First-principles data

## HfSeH2 in R-3m, 2D sheet, 2 layers thick
GGA-PBEsol results
ionization energy: 5.38 eV